crystal	system	theory	remark	result
bare a-InGaZnO4	surface Ga atom (bonded to 3 O, and to C of the adsorbate; 1.5 Å below the adsorbate-free surface's top heavy atom) beside reacted GaMe3 (split into C2H6Ga (on O) and CH3 (on Ga)), surface concentration Γ = 0.86 nm⁻²	r2SCAN ΔSCF on r2SCAN+rVV10 geometries	its lab check passed, but had no case like this; one small patch, and a learned potential made the glass; other products may be lower	Ga 2p3/2 binding energy shift relative to the substrate peak -0.67 eV; Ga 2p3/2 BE shift from the substrate line (initial-state part only) -0.77 eV; Ga 2p3/2 final-state shift vs. the substrate line 0.10 eV
hydroxylated β-Ga2O3(010) (5.8 terminal OH/nm², 5.8 bridging OH/nm²)	surface Ga atom (bonded to 5 O, and to O of the adsorbate; 1.8 Å below the adsorbate-free surface's top heavy atom) beside the adsorbed product of the step O-H* + MoO2Cl2 → O-MoO2Cl* + HCl, surface concentration Γ = 0.73 nm⁻²	PBEsol ΔSCF on r2SCAN+rVV10 geometries	its lab check passed, but had no case like this; the product may have lower forms	Ga 2p3/2 binding energy shift relative to the substrate peak 0.02 eV